DFT results

| formula | symmetry | theory | result |
|---|---|---|---|
| monoclinic Th6BSe3S2 | #12 | r²SCAN | dNN(Th–B) 2.71 Å; dNN(Th–S) 2.84 Å; dNN(Th–Se) 3.00 Å |
| S2I2O11 | Pna21 | r2SCAN+rVV10 | dNN(S–O) 1.43 Å; dNN(I–O) 1.76 Å |
| monoclinic Rb2Li2CeSe4 | #12 | r2SCAN+rVV10 | dNN(Li–Se) 2.53 Å; dNN(Ce–Se) 2.85 Å; dNN(Rb–Se) 3.49 Å |
| monoclinic NpO(AsO4) | #15 | r²SCAN | dNN(As–O) 1.68 Å; dNN(Np–O) 2.05 Å |
| orthorhombic Nb3Mn2Al3 | #71 | r²SCAN | dNN(Mn–Al) 2.68 Å; dNN(Nb–Mn) 2.73 Å; Nb–Nb nearest-neighbor distance 2.83 Å; dNN(Nb–Al) 2.85 Å |
| NaMnBO3 | C2/c | r2SCAN+U | dNN(B–O) 1.38 Å; dNN(Mn–O) 2.15 Å; dNN(Na–O) 2.54 Å |
| tetragonal Y5Ir2Bi | #140 | r²SCAN | dNN(Y–Ir) 2.87 Å; dNN(Y–Bi) 3.36 Å |
| Fr4AtBr3 | Cmmm | r2SCAN+rVV10 | dNN(Fr–Br) 3.64 Å; dNN(Fr–At) 3.88 Å |